| formula | case | functional | remark | ⁷¹Ga C_Q [MHz] |
|---|---|---|---|---|
| InGaZnO₄ in the amorphous phase | Ga atom (bonded to 4 O at 1.82 to 1.98 Å), pristine structure from quench run 5 | r2SCAN with semicore states | such values missed their lab check; a learned potential made the glass | 29.4 |